Compound, Space group, System, Functional, Remark, Result
KRbSe₅, Cm, "neutral H interstitial defect, 28-atom cell", r²SCAN, -, maximum atomic displacement in the host lattice 0.545 Å
SnGe7, Pm, "neutral Sn vacancy (site 1 of 2), 32-atom cell", r²SCAN, -, mean radial displacement of the defect's first coordination shell (positive outward) -0.235 Å; maximum atomic displacement in the host lattice 0.412 Å
RhPdNiAl, F-43m, "neutral Ni-on-Pd antisite, 32-atom cell, from the pure elements", HSE06, doubtful: it includes the strain energy of another functional's geometry, formation enthalpy -2.71 eV
BiPd₄Pt₄ (100) surface, I4/mmm, 16.9 Å film, BEEF-vdW, -, density of states within about 0.2 eV of the Fermi energy 1.147 states/eV per atom
Ga₆P₂As₃Sb (010) surface, Cm, 17.9 Å film, r²SCAN, -, EA 3.84 eV
SnCuAg, I4/mmm, -, r²SCAN, -, computed bandgap energy 0.00 eV
PdBaGeSi₂, I4mm, "neutral vacancy on the Pd sublattice, 45-atom cell", HSE06, -, density of states within about 0.4 eV of the Fermi energy 0.322 states/eV per atom
BiSnIn₃, C2/m, "Cd dopant on an In site (next to 3 Bi, 6 In and 3 Sn), 1 in 18", HSE06, doubtful, density of states within about 0.4 eV of the Fermi energy 0.397 states/eV per atom
BiCaS₂Cl, C2/m, -, BEEF-vdW, -, hole eff. mass (directional harmonic avg.) 1.989 m_e
Ti₂Ge (001) surface, I4/mmm, 14.3 Å film, HSE06, -, computed bandgap energy 0.00 eV
TiWHf₂C₄, R3m, -, PBEsol, without LO-TO splitting, highest phonon wavenumber at q = 0 (without LO–TO splitting) 712 cm⁻¹
Ru₅Y₆Mg, C2/m, -, optPBE-vdW, -, density of states within about 0.4 eV of the Fermi energy 0.646 states/eV per atom
PtIr₂ (0001) surface, P3̄m1, 13.4 Å film, PET-OMAD-S (machine-learned potential), -, surface energy σ 2.88 J/m2
kesterite ZnAg₂GeSe₄, -, -, HSE06, -, computed largest Eg near the Fermi energy 1.279 eV; computed HOMO-LUMO gap 1.279 eV
ordered YSe₀.₂₅S₁.₇₅, P1, -, r2SCAN+D3(BJ)-ATM, -, average ε∞ 6.405; long-wavelength index of refraction (isotropic average) 2.531
ZrSe, P4/nmm, -, r²SCAN, -, V/N 20.9 Å3/atom